orthorhombic Sb2Se3 in Pnma, B on Se's site, on the 4c site with 5 Sb neighbours at a mean 3.00 Å / r²SCAN+rVV10 / distance from the B atom to its nearest neighbour, Se (charge +5) 1.91 Å / displacement of the B atom from the lattice site (charge +5) 3.23 Å / distance from the B atom to its nearest neighbour, Se (charge +3) 2.05 Å / displacement of the B atom from the lattice site (charge +3) 2.53 Å / distance from the B atom to its nearest neighbour, Se (charge +1) 2.03 Å / displacement of the B atom from the lattice site (charge +1) 2.91 Å
MgZnSe2 in P-4m2, B on Mg's site, an ordered alloy / r²SCAN+rVV10 / distance from the B atom to its nearest neighbour, Se (charge -1) 2.15 Å / displacement of the B atom from the lattice site (charge -1) 1.46 Å
rhombohedral Bi2Se3 in R-3m, B on Bi's site / HSE06 / distance from the B atom to its nearest neighbour, Se (charge 0) 1.96 Å / displacement of the B atom from the lattice site (charge 0) 1.13 Å